| crystal | symmetry | functional | interband ε2 (0.5 eV) | interband ε2 (0.75 eV) | interband ε2 (1 eV) | interband ε2 (1.25 eV) | interband ε2 (1.5 eV) | interband ε2 (2 eV) |
|---|---|---|---|---|---|---|---|---|
| LaNi2Al intermetallic | P6_3/mmc, no. 194 | r2SCAN meta-GGA | 47 | 28 | 27 | 22 | 20 | 17 |